DFT-PBEsol run on LaPbSbO6(11-20) surface in No. 149, 5.5 Å thin film finished: ionization energy = 6.83 eV
DFT-HSE06 run on Ga4BP5 in R3m, (11-20) surface, 5.6 Å film finished: conduction band minimum below the vacuum level = 4.61 eV
DFT-HSE06 run on Rb2CdSnCl6(10-10) surface in No. 148, 4.4 Å thin film finished: computed direct band gap = 4.812 eV
DFT-PBEsol run on Ti2VSi2 in No. 127 finished: cell volume per atom = 14.2 A^3/atom